DFT results

[r²SCAN] AlScLa2O6 (P2_1/c): density = 6.12 g/cm³, energy above competing phases = 17 meV/atom, cohesive energy = 6.96 eV/atom